When AgCuHgSnSe4 (I-4, No. 82) is calculated with DFT (r2SCAN), the bulk modulus is 54 GPa.
We ran r²SCAN+U on Co2SiO4 (Imma, No. 74) and found that its bulk modulus is 191 GPa. In the lab, Co2SiO4 (γ (spinel), Fd-3m) shows a bulk modulus of 210 GPa (isothermal).
When RbPO2NH (R-3) is calculated with DFT (r2SCAN), the bulk modulus is 33 GPa.
We ran r²SCAN+U on CoAl3O6 (R3, No. 146) and found that its bulk modulus is 259 GPa.